DFT results

compound, symmetry, case, method, Bader charge of Ti in the lowest-energy configuration [e], "m_Ti, lowest-energy state [μ_B]", relaxation volume Ω_rel of the lowest-energy state [Å3], shortest Ti-Ru distance in the lowest-energy state [Å]
Ru, P63/mmc, "Ti migration by the vacancy mechanism, on Ru's site, paired with a vacancy of Ru", r²SCAN, 1.45, 0.0, -2.3, 2.61